Simulation summary

crystal	symmetry	theory	cell length a [Å]	lattice parameter c [Å]	theoretical density [g cm⁻³]	nearest-neighbor distance averaged over all atoms [Å]
In2MoO6	P-31m	PBEsol	5.267	4.429	6.579	1.978